| formula | symmetry | method | states at Fermi level with spin-orbit coupling [per eV per atom] |
|---|---|---|---|
| Y5Rh2Bi | I4/mcm, #140 | DFT-r2SCAN | 0.80 |
| TaTcRuSi | F-43m | DFT-r2SCAN | 0.05 |